{"compound": "Tl3GeF7", "space_group": "P4/mbm", "system": "under biaxial strain of +1.6% in the (001) plane, other dimensions fixed", "method": "DFT (r2SCAN)", "computed direct band gap [eV]": 3.965}